First-principles data

0°-aligned InSe bilayer with one layer shifting laterally from AbbA BccB to AbbA CaaC registry, stacking sequence read from the bottom up, capital letters denote anions; rev-vdW-DF2 (remark: the same calculation in r2SCAN+rVV10 missed its lab check; sensitive to the choice of valence shells); width of a shear stacking boundary according to the Frenkel-Kontorova model 3.38 nm
bilayer BN (0° twist, sliding from Ab Bc to Ab Ca), at 2 GPa vertical pressure, sites listed from the bottom up, capitals for anions; LDA (remark: the same calculation in r2SCAN+rVV10 missed its lab check); width of a shear stacking boundary according to the Frenkel-Kontorova model 5.11 nm
stack of two antiparallel SnS2 monolayers slipping from the AbC AcB to the AbC BaC stacking sequence, at 8 GPa vertical pressure, sites listed from the bottom up, capitals for anions; r2SCAN+rVV10 (remark: this method missed its lab check); width of a shear stacking boundary according to the Frenkel-Kontorova model 1.71 nm
stack of two antiparallel PtS2 monolayers slipping from the AbC AcB to the AbC BaC stacking sequence, strain: +2% biaxial, stacking order: bottom → top, anions: uppercase; optB86b-vdW (remark: the same calculation in r2SCAN+rVV10 missed its lab check; sensitive to the choice of valence shells); width of a shear stacking boundary according to the Frenkel-Kontorova model 3.01 nm